Calculated properties

Si, substitutional Te atom (TeSi), charge +1, 1 unpaired electron | HSE06 hybrid DFT (remark: from a small supercell, whose images affect the defect strongly) | distance from Te to Si (the 3 nearest Si) 2.63 Å | stretching force constant between Te and Si (the 3 nearest Si) 3.8 eV/Å² | distance from Te to Si (the 4th nearest Si) 2.63 Å | stretching force constant between Te and Si (the 4th nearest Si) 5.0 eV/Å²